rhombohedral RuSr3O6 (space group R-3) / r2SCAN meta-GGA / plasma energy ħω_p 0.75 eV / root mean square (RMS) electron velocity on the Fermi surface 0.80 ×10⁵ m/s / ρ·λ 75.7 ×10⁻¹⁶ Ω m² / smallest intraband plasma frequency 0.49 eV / ω_p,max 0.85 eV / product of bulk resistivity and mean free path (ρ_0λ) along the optimal axis 60.6 ×10⁻¹⁶ Ω m²
tetragonal NiVLaP2 (space group I-4m2) / r2SCAN meta-GGA / plasma energy ħω_p 1.81 eV / root mean square (RMS) electron velocity on the Fermi surface 2.58 ×10⁵ m/s / ρ·λ 42.0 ×10⁻¹⁶ Ω m² / smallest intraband plasma frequency 1.70 eV / ω_p,max 1.86 eV / product of bulk resistivity and mean free path (ρ_0λ) along the optimal axis 41.9 ×10⁻¹⁶ Ω m²